Computed values

Compound  Space group  System  Theory  Result
Ba₄CaZn  -  slab cut parallel to the (101) plane, approximately 8 Å thick, indexed in the unit cell of the ordered structure  v2-sregTM  density of states within about 0.2 eV of the Fermi level 1.863 states/eV per atom
Ni2SnAs  Pmmn  Ge substituting for Sn, 1 in 8  r²SCAN  density of states within about 0.4 eV of the Fermi level 0.495 states/eV per atom